We ran r2SCAN meta-GGA on a Si dangling bond (backed by three Si, a model of the Pb1 centre) with added F near the interface of SiO2 on Si(001) (model 2) (1.1 Å into the Si from interface 2) (remark: one site in one model; shallow levels aren't counted; a lower structure may be missing) and found that its charge state stable for all Fermi levels in the Si band gap is 0.00 e.
When interstitial O near the interface of HfSiO4 on Si(001) (7.8 Å into the Si from interface 2, the lower (001) face of Si against HfSiO4, bonded to 2 Si at charge 0) is calculated with TASK (remark: one site in one model; shallow levels aren't counted), the charge state stable for all Fermi levels in the Si band gap is 0.00 e.